DFT results

DFT-HSE06 predicts that monoclinic LiIn2S3I [Cm] (keeping the LiIn2Se3I lattice) has a theoretical band gap of 2.3 eV.